Within optB88-vdW, Y2PtIn (110) (space group P4/mmm, #123) (12.5 Å thin film) is found to have a DOS within ~0.2 eV of EF of 0.737 states/eV per atom.

SrLa4 (110) (space group I4/mmm, #139) (7.8 Å thin film) was studied in HSE (remark: doubtful), where its DOS within ~0.2 eV of EF equals 1.233 states/eV per atom.

Within LDA, a film, in (11-20) orientation, of Y4PdCu2Zn (roughly 7 Å in thickness, a {110} face of the cubic parent, outermost copper substituted with gold) is found to have a DOS within ~0.2 eV of EF of 0.847 states/eV per atom.

Sc3RhNi2 (110) (space group P4/mmm, #123) (8.9 Å thin film) was studied in GGA-PBEsol, where its DOS within ~0.2 eV of EF equals 0.595 states/eV per atom.

Cd2SSe (100) (space group Pmmn, #59) (9.7 Å thin film) was studied in MS-PBEl, where its DOS within ~0.2 eV of EF equals 0.150 states/eV per atom.

Within GGA-PBEsol, WMo (010) (space group Amm2, #38) (4.4 Å thin film) (remark: doubtful) is found to have a DOS within ~0.2 eV of EF of 0.963 states/eV per atom.

Pd5Sn (space group Cmmm) was studied in r2SCAN-L, where its DOS within ~0.2 eV of EF equals 0.612 states/eV per atom.

Within r²SCAN, the (010) surface of Au2Ag7Ga2 (space group C2/m) (8.0 Å film) (remark: doubtful) is found to have a DOS within ~0.2 eV of EF of 0.342 states/eV per atom.

Within vdW-DF-cx, CuInSn (space group R-3m, #166) is found to have a DOS within ~0.2 eV of EF of 0.378 states/eV per atom.

A film, in (111) orientation, of AuGa2 (thickness ~10 Å, Zn replacing the outermost Ga atoms) was studied in GGA-PBEsol, where its DOS within ~0.2 eV of EF equals 0.372 states/eV per atom.

Within HSE, PtHg (110) (space group P4/mmm, #123) (4.2 Å thin film) (remark: doubtful) is found to have a DOS within ~0.2 eV of EF of 0.276 states/eV per atom.

A film, in (010) orientation, of Nb3Pd (roughly 9 Å in thickness, a {110} face of the cubic parent, outermost niobium substituted with zirconium) was studied in WC, where its DOS within ~0.2 eV of EF equals 1.265 states/eV per atom.

CaIr2SiGe (100) (space group I4mm, #107) (6.2 Å thin film) was studied in GGA-PBEsol, where its DOS within ~0.2 eV of EF equals 0.625 states/eV per atom.

Y3Sc7 (110) (space group C2/m, #12) (9.0 Å thin film) was studied in HISS, where its DOS within ~0.2 eV of EF equals 1.329 states/eV per atom.

Sc2PtPdGa4 (010) (space group Amm2, #38) (8.4 Å thin film) was studied in GGA-PBEsol, where its DOS within ~0.2 eV of EF equals 0.532 states/eV per atom.

Within GGA-PBEsol, La2Pt2Au (space group P4/mbm) (remark: doubtful) is found to have a DOS within ~0.2 eV of EF of 0.508 states/eV per atom.